Computed values

amorphous HfO2 with 6.7×10¹⁴ OH/cm², reaction SiH3(nBu) → SiH2(nBu)* + H* (with one of the surface's OH pulled off it and onto the Si in the product's settled form, so that the unit has no bond to the surface; SiH3(nBu) = butylsilane), 1.19 nm² cell, gas at 10 Pa; transition-state theory on r2SCAN+rVV10 (remark: this method missed its lab check on sticking probabilities; a product has no bond to the surface, and might desorb; one patch of a glass that a learned potential made; the product can fall back, so it assumes a further step that takes 1 s; with estimated vibrations); base-10 logarithm of the per-site net rate in s⁻¹ at 150 °C, assuming no competing reactions -12.4; base-10 logarithm of the per-site net rate in s⁻¹ at 250 °C, assuming no competing reactions -13.0; base-10 logarithm of the per-site net rate in s⁻¹ at 350 °C, assuming no competing reactions -13.4; base-10 logarithm of the per-site net rate in s⁻¹ at 450 °C, assuming no competing reactions -13.6
bare W(110) slab, reaction Hf(NMe2)4 → Hf(NMe2)3* + NMe2* (Hf(NMe2)4 = tetrakis(dimethylamido)hafnium) at a full inhibitor layer of CF3C2H4SH (bound by CF3C2H4SH → C3H4SF3* + ½ H2; 6.1 per nm²), less one molecule per cell,, 1.48 nm² cell, gas at 10 Pa; transition-state theory on rev-vdW-DF2//r2SCAN+rVV10 (remark: not checked against measurements; a surface atom is drawn up, over an unknown barrier; from a constrained structure, not a true saddle; the reference layer relaxed to a lower form; with estimated vibrations); log10 k_fwd (k_fwd in s⁻¹, adsorbed reactant) at 250 °C -42.6
bare TiN(100), reaction [I]* + Ru(EtCp)2 → EtCp* + [I]Ru(EtCp) (Ru(EtCp)2 = bis(ethylcyclopentadienyl)ruthenium) at a full inhibitor layer of iodoethane (bound by EtI → C2H5* + I*; 1.7 per nm²), 1.78 nm² cell; rev-vdW-DF2//r2SCAN+rVV10 (remark: not checked against measurements); net reaction energy with reactants and products at infinite separation 1.99 eV
methylated amorphous SiO2 (a model of SiOCH), with 2.8 Si-CH3 and 1.4 OH per nm², reaction O-H* + Co(iPr-amd)2 → O-Co(iPr-amd)* + HiPr-amd (Co(iPr-amd)2 = bis(N,N'-diisopropylacetamidinato)cobalt), 1.45 nm² cell, gas at 10 Pa; transition-state theory on ωB97M-V//r2SCAN+rVV10 (remark: r2SCAN+rVV10 missed its lab check on sticking probabilities; one patch of a glass that a learned potential made; the slab may have a lower form); Arrhenius Ea of the reaction from the adsorbed state at 250 °C 0.12 eV; log10 k_fwd (k_fwd in s⁻¹, adsorbed reactant) at 250 °C 10.6; log10 of the reverse rate constant in s⁻¹ at 250 °C 6.1; log10 of the reactive sticking probability at 250 °C -0.1
bare Cu(111) slab, tetrakis(dimethylamido)hafnium adsorbed on a full inhibitor layer of octylphosphonic acid (bound by OctPO3H2 → PC8H18O3* + ½ H2; 5.4 per nm²), less one molecule per cell,, 1.48 nm² cell, gas at 10 Pa; transition-state theory on optB88-vdW//r2SCAN+rVV10 (remark: not checked against measurements; the reference layer relaxed to a lower form; with estimated vibrations); log10 of the equilibrium fractional coverage by the intact molecule at 250 °C, ignoring reactions -9.3
bare Ru(0001), methoxo(methyl)bis(methylcyclopentadienyl)hafnium adsorbed, 1.01 nm² cell; r2SCAN+rVV10 (remark: crowded by its periodic images; the adsorbed molecule has a nearly broken bond); entropy change on adsorption (harmonic approximation, 250 °C, 1 bar) -261 J/(mol K)